DFT results

## cubic Al3As4Ga (P-43m, cubic)
PBEsol results
bulk modulus B0: 71 GPa

## fcc H2V, -1% biaxial strain in the (001) plane
r2SCAN results
ρab (phonon-limited, 300 K): 14.46 μΩ·cm
ρc (phonon-limited, 300 K): 12.89 μΩ·cm
λe-ph: 0.353
electron MFP at 300 K: 5.186 nm

## trigonal La2SSe2 (P-3m1, trigonal)
PBEsol results
remark: doubtful: it relaxed to a cell whose proportions differ from the given one's by over 8%; without LO-TO splitting
highest-frequency Γ mode without LO–TO splitting: 183 cm-1

## hcp Cd, -1.5% biaxial strain in the (10-10) plane
r2SCAN results
remark: doubtful
electronic DOS in a window of about ±0.2 eV centered on the Fermi energy: 0.215 states/eV per atom
ΔE vs. the undeformed cell: 3.150 meV per atom

## LiPdAl2 (Fm-3m)
PET-OMAD-S (machine-learned potential) results
aggregate compressional wave velocity VP: 5.700 km/s
transverse acoustic velocity vT in polycrystalline form: 3.006 km/s
Debye temperature derived from elastic moduli: 417.0 K

## hexagonal CaPt5 (P6/mmm, hexagonal)
PBEsol results
density: 15.76 g/cm³
average nearest-neighbor distance: 2.730 Å
lattice parameter a: 5.314 Å
unit-cell parameter c: 4.375 Å
average distance from the Ca site to its 18 nearest neighbors: 3.317 Å
expt.: a = 5.322, c = 4.368 Å (Cu5Ca type)

## trigonal GeSn (P-3m1, trigonal)
PBEsol results
density: 5.554 g/cm³
average nearest-neighbor distance: 2.611 Å
lattice parameter a: 4.280 Å
unit-cell parameter c: 7.214 Å
average distance from the Sn site to its 4 nearest neighbors: 2.724 Å

## B1 ClLi
GW (G0W0@LDA) results
theoretical direct gap Eg,dir: 9.206 eV
expt.: band gap 9.5 eV (rock-salt, approximate)

## löllingite (As2Fe), -1.5% uniaxial strain along [100]
LDA results
theoretical direct gap Eg,dir: 0.444 eV

## ZnSe (Fm-3m)
PBEsol results
heat of formation: -0.4 eV per atom
expt.: ZnSe (F-43m): formation enthalpy -163 kJ/mol (298 K)

## tetragonal Ge4Sr (I4/mmm, tetragonal)
PBEsol results
C11: 116.5 GPa
C12: 32.51 GPa
C13: 41.18 GPa
C33: 56.83 GPa
C44: 6.91 GPa
directionally averaged bare plasma frequency: 6.449 eV

## rhombohedral AlBN2 (R3m, rhombohedral), +1% uniaxial strain along [0001], other dimensions held
PBEsol results
average nearest-neighbor distance: 1.648 Å
d_min(Al–first shell): 1.810 Å
longest Al bond length in the first coordination shell: 1.897 Å

## cubic MgTe (Fm-3m, cubic)
PET-OMAD-S (machine-learned potential) results
Hill-averaged shear modulus GH: 30.86 GPa
VRH-averaged elastic modulus E: 77.43 GPa
C11: 104.2 GPa
C12: 26.79 GPa
C44: 26.52 GPa
Poisson's ratio (Voigt–Reuss–Hill average): 0.255

## rocksalt ILi, -1.5% biaxial strain in the (001) plane
LDA results
theoretical energy gap: 4.2 eV
expt.: unstrained ILi (NaCl structure, Fm-3m): band gap 6.1 eV

## trigonal Mo2W (P-3m1, trigonal)
LDA results
electronic DOS in a window of about ±0.2 eV centered on the Fermi energy: 0.555 states/eV per atom
⟨vF⟩: 7.767 10⁵ m/s

## Li4Br3Cl (Pm-3m)
PBE0@PBE results
theoretical energy gap: 7.4 eV

## zincblende InP (F-43m, cubic), at 1.5 GPa
GW (G0W0@LDA) results
theoretical energy gap: 1.4 eV
expt.: InP (zinc blende, F-43m) at ambient pressure: band gap 1.34 eV (300 K)

## trigonal AsIn2P (P3m1, trigonal)
HSE06@PBE results
theoretical energy gap: 0.7 eV

## zinc-blende GaAs (F-43m), -4.5% biaxial strain in the (001) plane
PBEsol results
density: 5.574 g/cm³
average nearest-neighbor distance: 2.414 Å
d_min(Ga–first shell): 2.414 Å
longest Ga bond length in the first coordination shell: 2.414 Å
lattice strain perpendicular to the (001) planes: 3.993 %
expt.: unstrained GaAs (sphalerite, F-43m): density 5318 kg/m³

## trigonal CHf2N2Ti (P-3m1, trigonal), on the lattice of Hf2ZrCN2
RPBE results
theoretical energy gap: 0.0 eV

## HfN (Fm-3m), on the lattice of HfC
PBEsol results
remark: doubtful
λe-ph: 0.881

## wurtzite InN, at 20 GPa
PBEsol results
volumetric strain: -10.74 %

## trigonal AlInN3Sc (P3m1, trigonal), +3% uniaxial strain along [0001]
PBEsol results
mean strain normal to the load axis: -0.489 %

## SiSn (P63mc), +1.5% biaxial strain in the (0001) plane
r2SCAN results
lattice parameter a: 4.302 Å
unit-cell parameter c: 6.956 Å
density: 4.374 g/cm³
average nearest-neighbor distance: 2.621 Å
d_min(Si–first shell): 2.621 Å
longest Si bond length in the first coordination shell: 2.627 Å